compound; space group; theory; result
Ca2 O30 Pb6 Sn11; R-3, #148; r²SCAN+rVV10; bulk modulus 53 GPa
K3 Na1 O8 Ru2; P-3m1, #164; DFT (r2SCAN); formation energy -1.47 eV per atom
VSiB; I41/amd; DFT (r2SCAN); calculated band gap 0.00 eV
low-cristobalite gallium orthophosphate; -; DFT (r2SCAN); bulk modulus 19 GPa
Ac1 Cl2 F1; P6₃/mmc, #194; rev-vdW-DF2; "density 5.23 g/cm³; energy above competing phases 37 meV/atom"
Fe2 K1 O5 Sb1; C2/c, #15; r²SCAN+U; "largest atomic moment 3.64 μB; magnetisation 0.00 T; lead of parallel spins over the best other order -314 meV per magnetic atom"
B2 Fe1 O4; Pc, #7; r²SCAN+U; volume 8.6 Å³ per atom
Ba2 Cl6 Mn1; R-3, #148; r²SCAN+U; calculated band gap 4.46 eV